Computed values

Formula; Case; Theory; Remark; Result
α-cristobalite SiO2(101) surface with 4.9 single silanol groups per nm²; "C atom (in C9H21HfO3; bonded to H, O and 2 C; one of 3 alike) of the adsorbed product of the step O-H* + Hf(OiPr)4 → O-Hf(OiPr)3* + iPrOH, adsorbed at a surface density of 0.61 × 10¹⁴ per cm²"; PBEsol ΔSCF on r²SCAN+rVV10 geometries; "not checked against measurements; the product may have lower forms"; core-level C 1s binding-energy shift (relative to C bonded to H, O and 2 C in gaseous Hf(OiPr)4) 0.09 eV
clean Ru(0001); "C atom (in C8H20N2Si; bonded to 2 H, N and C; one of 4 alike) of reacted SiH2(NEt2)2 (split into C8H20N2Si (on Ru) and 2 × H (on Ru)), adsorbed at a surface density of 0.63 × 10¹⁴ per cm²"; r²SCAN ΔSCF on r²SCAN+rVV10 geometries; "not checked against measurements; other products may be lower"; "core-level C 1s binding-energy shift (relative to C bonded to 2 H, N and C in gaseous SiH2(NEt2)2, after adding the adsorbate-free surface's work function) -0.89 eV; initial-state part of the C 1s shift (relative to C bonded to 2 H, N and C in gaseous SiH2(NEt2)2, after adding the adsorbate-free surface's work function) 1.51 eV; final-state (screening) part of the C 1s shift (relative to C bonded to 2 H, N and C in gaseous SiH2(NEt2)2, after adding the adsorbate-free surface's work function) -2.40 eV"
bare monoclinic HfO2(-111); "C atom (bonded to H and 2 C; one of 5 alike) of intact adsorbed aniline, coverage 0.76 per nm²"; r²SCAN ΔSCF on r²SCAN+rVV10 geometries; not checked against measurements; "core-level C 1s binding-energy shift (relative to C bonded to H and 2 C in gaseous aniline, 1.39 and 1.40 Å from its heavy neighbours) 0.13 eV; initial-state part of the C 1s shift (relative to C bonded to H and 2 C in gaseous aniline, 1.39 and 1.40 Å from its heavy neighbours) 1.27 eV; final-state (screening) part of the C 1s shift (relative to C bonded to H and 2 C in gaseous aniline, 1.39 and 1.40 Å from its heavy neighbours) -1.14 eV"